Simulation summary

Task: estimate the DD-PBE0 result for Li2Al2Se3Te [C2].
Answer: theoretical band gap 3.93 eV

Task: estimate the PBEsol result for tetragonal Na₂TlTaSe₄ [I4̄2m] (remark: without LO-TO splitting).
Answer: highest zone-center phonon frequency 266 cm-1

Task: estimate the r²SCAN result for LaSn2 [I41/amd] (remark: without LO-TO splitting).
Answer: highest zone-center phonon frequency 168 cm-1

Task: estimate the MACE-MPA-0 (machine-learned potential) result for tetragonal HfZrTa₂Ge₂ [I4mm] (+1% [110] uniaxial strain, lateral dimensions fixed).
Answer: lowest optical phonon at the zone centre (negative if imaginary) 82.05 cm⁻¹

Q: What does LDA give for half-Heusler HfPtGe?
A: The mean electron effective mass is 1.00 m_e.

Q: What does rVV10 give for rhombohedral Hf₂SnS₃Se₃ [R3]?
A: The lowest optical phonon at the zone centre (negative if imaginary) is 47.47 cm⁻¹.

Q: What does HISS give for monoclinic HfZrNiS₄ [Cm] (+1% isotropic strain within the (001) plane)?
A: The volume is 19.3 Å³/atom.

Task: estimate the PBEsol result for tetragonal Zr₃HfZn₄ [P4/mmm] (remark: without LO-TO splitting).
Answer: highest zone-center phonon frequency 196 cm-1